We ran DFT-PBEsol on the (110) face of cubic Sr$_{2}$MgSn intermetallic (Fm$\bar{3}$m, cubic) (8.5 Å thin film) (remark: doubtful) and found that its E$_{vac}$ − E$_{F}$ is 3.2 eV.
When trigonal La$_{6}$Co$_{2}$Ni intermetallic (P$\bar{3}$1m, trigonal) is calculated with r2SCAN-L, the electronic DOS in a window of about ±0.2 eV centered on the Fermi energy is 1.045 states/eV per atom.
We ran DFT-HSE06 on monoclinic Zn$_{8}$S$_{3}$Se$_{2}$Te$_{3}$ (Pm, monoclinic) and found that its calculated max. energy gap near E$_{F}$ is 1.876 eV and its calculated energy gap between occupied and unoccupied states is 1.876 eV.
When PdSnSe2 (R-3m) is calculated with r2SCAN+SOC, the calculated band-gap energy is 0.0 eV.
When an iron atom occupying a nickel lattice site (next to 6 Al, 2 Cu and 6 Ni) in orthorhombic Ni$_{6}$CuAl$_{5}$ intermetallic (Immm, orthorhombic) (with 8.33% iron) is calculated with DFT (LDA), the electronic DOS in a window of about ±0.4 eV centered on the Fermi energy is 0.555 states/eV per atom, the spin polarization P close to the Fermi level is -5.72 %, the net spin magnetisation per cell is 1.557 μ_B and the maximum site-projected spin moment is 1.266 μ_B.
When a calcium atom occupying a magnesium lattice site in rhombohedral magnesium yttrium oxide MgY$_{3}$O (R$\bar{3}$m, rhombohedral) (1 of 7 replaced) is calculated with DFT-PBEsol, the ΔE$_{sub}$ is 1.6 eV.
We ran DFT-HSE06 on tetragonal cobalt lead silicide Co$_{11}$Pb$_{3}$Si$_{2}$ (P4/mmm, tetragonal) and found that its electronic DOS in a window of about ±0.4 eV centered on the Fermi energy is 0.232 states/eV per atom, its spin polarization P close to the Fermi level is -1.53 % and its maximum site-projected spin moment is 2.171 μ_B.
When trigonal TaMo$_{4}$CN$_{4}$ (P3m1, trigonal) is calculated with DFT-HSE06, the electronic DOS in a window of about ±0.4 eV centered on the Fermi energy is 0.327 states/eV per atom.